compound, symmetry, system, method, remark, result
PtLa2BaO5, P4/mbm, vacant Ba site (Va(Ba)), hybrid DFT (HSE06), further charges may be stable, E(-1/-2) - E_VBM 0.49 eV; E_CBM - E(-1/-2) 3.18 eV
Cd2Ho, P6/mmm, "(10-10) face, top layer Cd, then Ho", DFT (r2SCAN), -, E_vac − EF 4.42 eV
tetragonal Mo5Si3, -, dilute limit of Ge doping, DFT (r2SCAN), it replaces Si, enthalpy of solution at saturation 0.12 eV; volume change 2.0 Å³ per solute atom
antiferrodistortive TiSrO3, -, self-localized hole, DFT (r2SCAN), "By its imaginary polar vibration the perfect crystal would distort at 0 K, and these numbers are for the undistorted form", self-trapping energy 0.17 eV; energy level above the valence band maximum 0.93 eV; energy cost of the lattice distortion 0.76 eV
diamond cubic Si, Fd-3m, Sn–Ni complex (Sn(Si)–Ni(i)), DFT (r2SCAN), Sn_Si–Ni_i(0) is lower with its parts further apart, binding energy for Sn(Si)^{0} + Ni(i)^{0} → (Sn(Si)–Ni(i))^{0} (energy released on pairing) -0.13 eV
orthorhombic BaF2, -, "S-for-F substitution (S(F)), Wyckoff position 4c at (0.47, 0.25, 0.83)", r²SCAN with HSE06 band edges, further charges may be stable, E(+3/+2) - E_VBM 2.41 eV; E_CBM - E(+3/+2) 6.71 eV; E(+2/+1) - E_VBM 2.59 eV; E_CBM - E(+2/+1) 6.53 eV; E(+1/0) - E_VBM 3.12 eV; E_CBM - E(+1/0) 5.99 eV
2H-MoS2, -, In-for-Mo substitution (In(Mo)), r²SCAN+rVV10 with HSE06 band edges, further charges may be stable, "zero-phonon line for electron capture in charge state 0 1.04 eV; relaxation energy E_rel (electron capture, initial charge 0) 0.04 eV; emission maximum assuming radiative electron capture by a center of charge 0 1.00 eV; luminescence band width at 300 K for capture of an electron by the defect with charge 0 0.11 eV"
La4HfN5, I4, "(130) surface, ending in N over La4HfN3", DFT (r2SCAN), -, outward displacement of the outermost N atoms relative to the slab centre -0.33 Å
NiMgO3, Pnma, "(010) face, top layer O, then Ni, from the bulk band edges", hybrid DFT (HSE06), -, ionisation energy 8.55 eV
V5S8, C2/m, "S migration by the vacancy mechanism, charge: -2, path: the easiest", r²SCAN on a learned potential's paths, -, migration energy barrier 1.36 eV
Na2KBO3, Pmmn, "N-for-O substitution (N(O)), 4f site at (0.54, 0.25, 0.66)", r²SCAN with HSE06 band edges, -, zero-phonon line for hole capture in charge state -1 3.16 eV; Franck-Condon shift dFC for capture of a hole by a center of charge -1 1.04 eV; mean energy of the phonons coupled to hole capture by a centre of charge -1 89 meV; lower limit on the Huang–Rhys factor for hole capture by a center of charge -1 11.7; classical nonradiative hole-trapping barrier (defect charge -1 before capture) 1.08 eV; peak emission energy Eem for hole capture at charge -1 (if radiative) 2.12 eV
α-quartz GeO2, -, Y–vacancy complex (Y(Ge)–Va(O)), hybrid DFT (HSE06), the host may rearrange around Y_Ge–v_O(-1); Y_Ge can rearrange into a lower defect, binding energy for Y(Ge)^{-1} + Va(O)^{0} → (Y(Ge)–Va(O))^{-1} (energy released on pairing) 0.35 eV
NdSF, P4/nmm, "(100) surface, ending in half a plane of NdSF over NdSF, from the bulk band edges", hybrid DFT (HSE06), 4f levels left out, CBM depth below vacuum 3.93 eV
orthorhombic GaLaO3, Pnma, "(011) face, top layer half a layer of O, then half a layer of Ga, half a layer of O and LaO, from the bulk band edges", DFT (r2SCAN), -, ionisation energy 6.85 eV
CaCl2·6H2O, P321, "(10-11) face, top layer H, then HO (out of HO2), H, H, O and H, from the bulk band edges", hybrid DFT (HSE06), -, CBM depth below vacuum 1.00 eV
alpha-Al2O3, R-3c, C on Al's site next to Zr on Al's site, hybrid DFT (HSE06), C_Al–Zr_Al(-4) has rearranged away from the named sites; the host may rearrange around C_Al–Zr_Al(-4); the host may rearrange around C_Al(-3), binding energy for Fermi energy at the conduction band edge (energy released on pairing) 4.13 eV